Computed values

## bismuth copper oxytelluride (P4/nmm, No. 129), partner: sapphire(0001), face: (1 0 0)
a learned potential, on a structure that it relaxed and DFT didn't results
work of adhesion to sapphire(0001) by a learned potential, on a structure that it relaxed and DFT didn't: 0.77 J/m²
wetting ratio with sapphire(0001) by a learned potential, on a structure that it relaxed and DFT didn't: 0.67
energy of the interface with sapphire(0001) by a learned potential, on a structure that it relaxed and DFT didn't: 1.77 J/m²